DFT results

- Ba₆Au₂Al in Fmmm, No. 69, neutral Ba vacancy (V_Ba) (9-fold site), 27-atom supercell, elemental reference states: r²SCAN+SOC (remark: doubtful: it includes the strain energy of another functional's geometry) defect formation energy 1.02 eV
- TaNb₇ in I4/mmm, No. 139, neutral interstitial N atom (Nᵢ), Ta-rich environment, 32 atoms per supercell: GGA-PBEsol defect formation energy -2.56 eV
- GeC in P2/m, No. 10, neutral C vacancy (V_C) (site 2 of 2), Ge-rich environment, 32 atoms per supercell: r²SCAN+D3(BJ) (remark: doubtful) defect formation energy 3.08 eV
- MgPb7Se8 in P-1, neutral Cu interstitial, 32-atom cell, from the pure elements: MACE-MPA-0 (machine-learned potential) defect formation energy 0.86 eV
- In₄Ga₃P₂As₅ in R3m, No. 160, neutral As-on-P antisite defect (As_P) (site 1 of 2), 42-atom supercell, elemental reference states: HSE (remark: doubtful: it includes the strain energy of another functional's geometry) defect formation energy -0.15 eV
- YSnSe2O in P4/nmm, neutral Se-on-Sn antisite, 30-atom cell, from the pure elements: r²SCAN+D3(BJ) defect formation energy 1.59 eV
- PdGeTe in P2₁3, No. 198, neutral Ge-on-Pd antisite defect (Ge_Pd), 24-atom supercell, elemental reference states: GGA-PBEsol defect formation energy 1.34 eV
- Fe₂B₂O₅ in P1̄, No. 2, neutral Fe-on-B antisite defect (Fe_B) (site 1 of 2), 36-atom supercell, elemental reference states: r²SCAN (remark: doubtful: it includes the strain energy of another functional's geometry) defect formation energy 4.07 eV
- Ti₂Cr₂CN₃ in R3̄m, No. 166, neutral Cr vacancy (V_Cr), 32-atom supercell, elemental reference states: r²SCAN defect formation energy 2.31 eV
- Ga₃Al₅N₇P in P3m1, No. 156, neutral Al-on-Ga antisite defect (Al_Ga) (site 1 of 3), 48-atom supercell, elemental reference states: BLYP (remark: doubtful: it includes the strain energy of another functional's geometry) defect formation energy -2.54 eV
- Ba₂Se₃ in Cmc2₁, No. 36, neutral Se vacancy (V_Se) (site 3 of 3), Se-rich environment, 30 atoms per supercell: PET-OMAD-S (machine-learned potential) defect formation energy 0.36 eV
- TaBSe in R-3m, neutral Ta vacancy, 24-atom cell, from the pure elements: r²SCAN+D3(BJ) defect formation energy 5.09 eV
- YAlSi in P31m, No. 157, neutral Si-on-Al antisite defect (Si_Al), 54-atom supercell, elemental reference states: GGA-PBEsol defect formation energy 0.44 eV
- InGa₅As₄Sb₂ in P3m1, No. 156, neutral As-on-Ga antisite defect (As_Ga) (site 2 of 5), 36-atom supercell, elemental reference states: DFT-LDA (remark: doubtful: it includes the strain energy of another functional's geometry) defect formation energy 1.52 eV
- Ti₅Cu₂Al₃ in P1̄, No. 2, neutral Cu-on-Ti antisite defect (Cu_Ti) (next to 8 Al and 4 Ti), 30-atom supercell, elemental reference states: GGA-PBEsol defect formation energy 0.72 eV
- CdIn₂Se₄ in I4̄2m, No. 121, neutral In-on-Cd antisite defect (In_Cd), 28-atom supercell, elemental reference states: GGA-PBEsol defect formation energy 0.72 eV
- Sr2SnGe2 in P4/mbm, neutral Sn vacancy, 30-atom cell, from the pure elements: GGA-PBEsol (remark: doubtful: the cell's symmetry or starting geometry may have kept it from a lower structure) defect formation energy 1.61 eV
- CdHg2SeTe2 in I-4m2, neutral Hg-on-Te antisite, 30-atom cell, from the pure elements: MACE-MPA-0 (machine-learned potential) defect formation energy 1.65 eV
- Ta2W2MoS10, neutral Ta-on-W antisite (site 1 of 2) in a sheet, 30-atom cell, from the pure elements: HSE (remark: doubtful: it includes the strain energy of another functional's geometry) defect formation energy -0.75 eV
- Y₂Sc₂BBr₅ in C2/m, No. 12, neutral Y-on-Sc antisite defect (Y_Sc), 30-atom supercell, elemental reference states: HSE (remark: doubtful: it includes the strain energy of another functional's geometry) defect formation energy -0.19 eV
- Ca2MgZn4Ge3 in P-4m2, neutral Mg-on-Ca antisite, 30-atom cell, from the pure elements: GAM (remark: doubtful: it includes the strain energy of another functional's geometry) defect formation energy 1.37 eV
- FeBiO₄ in I4₁md, No. 109, neutral Bi vacancy (V_Bi), 36-atom supercell, elemental reference states: r²SCAN+rVV10 (remark: doubtful: it includes the strain energy of another functional's geometry) defect formation energy 6.04 eV
- K₂B₂Se₇ in P1̄, No. 2, neutral interstitial Se (Seᵢ), 44-atom supercell, elemental reference states: r²SCAN defect formation energy 1.05 eV
- Ti₆CuZn in P4/mmm, No. 123, neutral interstitial N atom (Nᵢ), 32-atom supercell, elemental reference states: r²SCAN defect formation energy -2.80 eV
- BiSb₂GaTe₆ in P1, No. 1, neutral Te vacancy (V_Te) (next to 2 Ga), 30-atom supercell, elemental reference states: HSE06+D3(BJ) (remark: doubtful: it includes the strain energy of another functional's geometry) defect formation energy 1.41 eV
- Al₈P₇As in Amm2, No. 38, neutral P vacancy (V_P) (site 2 of 5), 32-atom supercell, elemental reference states: r²SCAN+D3(BJ) defect formation energy 4.75 eV
- SrCaCu₂P₂ in P3̄m1, No. 164, neutral Ca vacancy (V_Ca), 24-atom supercell, elemental reference states: AM05 (remark: doubtful: it includes the strain energy of another functional's geometry) defect formation energy 3.60 eV
- CrNiP in P-62m, neutral Ni-on-Cr antisite, 27-atom cell, from the pure elements: HSE (remark: doubtful: it includes the strain energy of another functional's geometry) defect formation energy 0.23 eV
- InGaPAs in Pm, No. 6, neutral Ga vacancy (V_Ga) (site 2 of 3), 24-atom supercell, elemental reference states: GGA-PBEsol (remark: doubtful) defect formation energy 2.93 eV
- HfTi₅Nb₂N₈ in I4/mmm, No. 139, neutral N vacancy (V_N) (next to 1 Hf, 2 Nb and 3 Ti), 32-atom supercell, elemental reference states: HSE (remark: doubtful: it includes the strain energy of another functional's geometry) defect formation energy 2.17 eV
- Zr₈In₂C₃N₃ in P3̄m1, No. 164, neutral Zr-on-In antisite defect (Zr_In), 48-atom supercell, elemental reference states: HSE (remark: doubtful: it includes the strain energy of another functional's geometry) defect formation energy 1.71 eV
- Cu₂Te in C2/m, No. 12, neutral interstitial Cu (Cuᵢ), Cu-rich environment, 24 atoms per supercell: HSE06+D3(BJ) (remark: doubtful: it includes the strain energy of another functional's geometry) defect formation energy 0.19 eV